DFT results

A (111) slab of VOs [#221] (outermost layer half a plane of Os, subsurface V) was studied in r²SCAN, where its surface energy equals 3.24 J/m2. A (101) slab of CaNiP2O7 [#2] (outermost layer 2 O, subsurface Ni) was studied in r²SCAN+U, where its surface energy equals 0.47 J/m2.